Calculations on SiH2CH3 adsorbed on Si-terminated NbSi2(10-12) with optB88-vdW//rev-vdW-DF2 (remark: the same calculation in rev-vdW-DF2 missed its lab check) yield a formation energy (against CH4(g), SiH4(g) and H2(g)) of -0.64 eV.
Calculations on MoO2(CH3)Br adsorbed on Mo(321) with rev-vdW-DF2 (remark: some starts fell apart, so it may be short-lived) yield a shortest bond from adsorbate Mo to surface Mo of 2.61 Å, a shortest bond from adsorbate Br to surface Mo of 2.66 Å, a shortest bond from adsorbate C to surface Mo of 2.41 Å, a shortest bond from adsorbate H to surface Mo of 2.11 Å, a shortest bond from adsorbate O to surface Mo of 1.98 Å and a Mo-Br bond length within the adsorbate of 2.61 Å.
Calculations on the reaction O-H* + Hf(OtBu)4 → O-Hf(OtBu)3* + tBuOH (Hf(OtBu)4 = tetrakis(tert-butoxo)hafnium) at a full inhibitor layer of acetic acid (bound by AcOH + OH* → C2H3O2* + H2O; 3.4 per nm²) on OH-terminated amorphous SiO2 (4.1 OH nm⁻²) (A = 1.45 nm², P = 10 Pa) with transition-state theory on r²SCAN+rVV10 (remark: not checked against measurements; an unconfirmed saddle; one patch of a glass that a learned potential made; the separated products may be too high; the slab has a lower form; with estimated vibrations) yield a log10 of the net rate per site in s⁻¹, ignoring competing reactions (150 °C) of -0.7, a log10 of the net rate per site in s⁻¹, ignoring competing reactions (250 °C) of -1.7 and a log10 of the net rate per site in s⁻¹, ignoring competing reactions (350 °C) of -2.4.
With DFT (PBEsol), we obtain for Mg-Zr co-doped wurtzite AlN with 8.33% Mg and 8.33% Zr on the cation sites ((0001) film, +3% biaxial strain, one Al40Mg4Zr4N48 SQS, single-domain) (remark: the same calculation in r2SCAN+rVV10 missed its lab check) a piezoelectric constant d33,f of a clamped film (along its normal) of 15.81 pm/V.